OH-terminated amorphous HfO2 (6.7 OH nm⁻²), intact adsorbed Ru(EtCp)2, coverage 0.84 per nm²; r²SCAN on r²SCAN+rVV10 geometries (remark: one small patch, and a learned potential made the glass); E_vac(with adsorbate) − E_vac(without adsorbate) -0.07 eV
(101) face of alpha-cristobalite SiO2 carrying 4.9 hydroxyls per square nanometre as single silanols, Ta atom (bonded to 5 I, and to O of the surface) of intact adsorbed TaI5, coverage 0.61 per nm²; r²SCAN ΔSCF on r²SCAN+rVV10 geometries (remark: not checked against measurements; less sure for a transition metal in a compound); ΔEB(Ta 4f7/2) relative to Ta bound to 5 I in TaI5(g) -0.25 eV; initial-state part of BE(Ta 4f7/2) − BE(4f7/2 of Ta bonded to 5 I in TaI5 gas) 0.38 eV; final-state term of ΔBE(Ta 4f7/2) vs. gas-phase TaI5 (reference Ta bonded to 5 I) -0.63 eV
elementary step Al(CH3CH(CH2)CH3)3I(ads) → Al(CH3CH(CH2)CH3)2I(ads) + CH3CH(CH2)CH3(ads) on ZrAl3(110) (D0₂₃ structure, Al termination); rev-vdW-DF2 (remark: this method puts whole depositions too far uphill; an adsorbate has partly split); ΔE of reaction with adsorbates at infinite separation -0.35 eV
hydroxylated α-Al2O3(0001) surface bearing 15.3 bridging OH per nm², reaction O-SiH(NMe2)2* + H2O → O-SiH(NMe2)(OH)* + HNMe2 (co-reactant's ligand exchange; following O-H* + SiH(NMe2)3 → O-SiH(NMe2)2* + HNMe2; the grafted Si is bonded to one O of the surface), 1.37 nm² cell; transition-state theory on HSE06-D3(BJ)//r²SCAN+rVV10 (remark: r2SCAN+rVV10 missed its lab check on barriers; a higher saddle may lie on the way); common logarithm of the rate coefficient in s⁻¹ for reaction from the adsorbed state at T = 300 °C -5.3; common logarithm of the rate coefficient in s⁻¹ for reaction from the adsorbed state at T = 400 °C -2.7